DFT results

[DFT-PBEsol] monoclinic (P21/c) ZrO2 with Yb on 12.5% of the cation sites and compensating vacancies on 3.12% of the O sites, stress-free, one quasi-random Zr28Yb4O62 cell: average low-frequency dielectric constant at constant strain = 19.6, ε_min^S (static, smallest principal value) = 16.6, intermediate principal static κ at fixed strain = 20.7, greatest principal value of the static relative permittivity tensor at zero strain change = 21.5
[ωB97M-V//ωB97X-D3(BJ)] the gas-phase dissociation GeH(OH)⁺ → GeH + OH⁺ (remark: not checked against measurements): dissociation energy at 0 K = 8.21 eV
[rev-vdW-DF2] the reaction SiO* → O* + Si* on Ru(10-15) (remark: this method missed its lab check; the saddle has no imaginary mode on a rigid slab): reaction barrier measured from the adsorbed reactant = 1.08 eV, apparent activation energy relative to the gas-phase reactant = -3.10 eV
[ωB97X-D3(BJ)] gaseous GaH2(OH)⁻, doublet, anion of: dihydrido(hydroxo)gallium: max. Hirshfeld spin on one terminal H atom at the central Ga = 0.07, sum of Hirshfeld spin populations on O and H of the hydroxo ligand = 0.08
[r2SCAN ΔSCF on r2SCAN+rVV10 geometries] clean MgO(100), Si atom (bonded to 3 Cl and Si) of intact adsorbed Si2Cl6, adsorbed at an areal density of 0.71/nm² (remark: its lab check passed, but had no case like this; a bond of the surface opens): Si 2p3/2 binding energy (referenced to the vacuum level of the adsorbate-free surface, calibrated to one measured line) = 107.15 eV
[r2SCAN+rVV10] pseudomorphic Zn on Ag(111), 1 monolayer: work function (WF) = 4.57 eV, minimum first-layer–substrate Ag distance = 2.78 Å, q_Bader per atom (first layer) = 0.08 e, magnitude of the Hirshfeld spin moment per top-layer atom = 0.00 Bohr magnetons
[DFT-PBEsol] t-HfO2 (P42/nmc), epitaxially strained to the (011) plane of the polar phase at +3% biaxial strain, in its own lowest-energy orientation (remark: not checked against measurements; the tetragonal cell is distorted, and is tetragonal only on average): calculated band-gap energy = 4.07 eV
[LDA on r2SCAN+rVV10 geometries] polar o-phase (Pca21) HfO2 (001) film with 6 layers of metal ions and vacuum on both sides, polar axis c, 1×2 cell, with 2 × (OH⁻ added on the positive face and H⁺ added on the negative face), doped with 1 Nb for Hf and 1 N for O per 52 Å² cell, dopants in the outermost cation layer at the polarization's negative face (remark: the same calculation in r2SCAN+rVV10 missed its lab check): segregation energy from the film's middle (negative if favorable) = -1.006 eV per Nb